Computed values

Formula	Case	Functional	Remark	Isotropic HFCC of ²⁹Si [MHz]	Anisotropic ²⁹Si hyperfine constant b (A∥ = a + 2b) [MHz]
Si	nearest-neighbor S_Si–B_Si pair, charge 0, spin 1/2, about C3v symmetry, nucleus: Si with 4 Si at 2.35 to 2.38 Å, 3.79 Å from the atom with the most spin, mean of 6 alike	r2SCAN on HSE06 geometries	probably depends on the cell's size; the isotropic part lacks core polarization	-9.59	-1.08